Simulation summary

In2Se (Fmm2), at a pressure of 1.5 GPa; DFT-PBEsol; longest distance from In to its first shell of neighbours 3.068 Å; change in volume -5.721 %